Calculated properties

crystal, symmetry, system, method, result
Ga5Ba, -, "(10-10)-oriented film, ca. 8 Å thick, outermost gallium exchanged for platinum", DFT (PBEsol), mean distance to the nearest neighbour 2.561 Å; height between the outermost atoms 6.039 Å; distance from a replaced site to the nearest atom of the rest of the film 2.368 Å
Ga6Ni5, Immm, "(001)-oriented surface, film 17.8 angstroms in thickness", r2SCAN meta-GGA, mean distance to the nearest neighbour 2.432 Å; distance between the film's outermost nuclei 16.09 Å; shortest distance between two atoms 2.374 Å
AlSiO3, P-31m, "(10-10)-oriented surface, film 12.3 angstroms in thickness", HSE06 hybrid DFT, mean distance to the nearest neighbour 1.696 Å; distance between the film's outermost nuclei 10.90 Å; shortest distance between two atoms 1.643 Å
AlYSi, P-62m, "(10-10)-oriented surface, film 18.1 angstroms in thickness", r2SCAN meta-GGA, mean distance to the nearest neighbour 2.689 Å; distance between the film's outermost nuclei 16.99 Å; shortest distance between two atoms 2.555 Å
Al4CuPt, C2/m, "(001)-oriented surface, film 14.1 angstroms in thickness", r2SCAN meta-GGA, mean distance to the nearest neighbour 2.475 Å; distance between the film's outermost nuclei 12.85 Å; shortest distance between two atoms 2.418 Å
Sc2YN3, Cmcm, "(100)-oriented surface, film 11.4 angstroms in thickness", HSE06 hybrid DFT, mean distance to the nearest neighbour 2.094 Å; distance between the film's outermost nuclei 9.558 Å; shortest distance between two atoms 1.987 Å
Cu2PdTi2, P4/nmm, "(110)-oriented surface, film 4.5 angstroms in thickness", r2SCAN meta-GGA, mean distance to the nearest neighbour 2.478 Å; distance between the film's outermost nuclei 2.342 Å; shortest distance between two atoms 2.432 Å
TiHf2C2, C2/m, "(001)-oriented surface, film 17.6 angstroms in thickness", r2SCAN meta-GGA, mean distance to the nearest neighbour 2.129 Å; distance between the film's outermost nuclei 16.31 Å; shortest distance between two atoms 1.932 Å
HgZn2Se3, Cc, "(010) surface, 12.3 Å film", HSE06 hybrid DFT, mean distance to the nearest neighbour 2.464 Å; distance between the film's outermost nuclei 10.65 Å; shortest distance between two atoms 2.394 Å
SnNi2Zr2, P4_2/mnm, "(100)-oriented surface, film 3.5 angstroms in thickness", r2SCAN meta-GGA, mean distance to the nearest neighbour 2.529 Å; distance between the film's outermost nuclei 1.953 Å; shortest distance between two atoms 2.482 Å
Rb2PBr5, I4mm, "(100)-oriented surface, film 19.3 angstroms in thickness", r2SCAN meta-GGA, mean distance to the nearest neighbour 2.737 Å; distance between the film's outermost nuclei 19.27 Å; shortest distance between two atoms 2.239 Å
Sn2MgSb2, Cmc2_1, "(110)-oriented surface, film 9.1 angstroms in thickness", r2SCAN meta-GGA, mean distance to the nearest neighbour 2.877 Å; distance between the film's outermost nuclei 8.704 Å; shortest distance between two atoms 2.755 Å
Ga3SeS2, Cm, "two-dimensional structure, thickness of 2 layers", r2SCAN+D3(BJ), mean distance to the nearest neighbour 2.362 Å; height between the outermost atoms 12.55 Å; mean spacing of the layers 7.845 Å
ZnPdRhFe, F-43m, "(110)-oriented surface, film 6.3 angstroms in thickness", r2SCAN meta-GGA, mean distance to the nearest neighbour 2.553 Å; distance between the film's outermost nuclei 4.511 Å; shortest distance between two atoms 2.503 Å
Nb5Ta3, P4/mmm, "(110)-oriented surface, film 9.3 angstroms in thickness", r2SCAN meta-GGA, mean distance to the nearest neighbour 2.758 Å; distance between the film's outermost nuclei 6.886 Å; shortest distance between two atoms 2.720 Å
Fe2GdB2, I4/mmm, "(101)-oriented surface, film 10.0 angstroms in thickness", DFT (PBEsol), mean distance to the nearest neighbour 2.119 Å; distance between the film's outermost nuclei 8.682 Å; shortest distance between two atoms 1.905 Å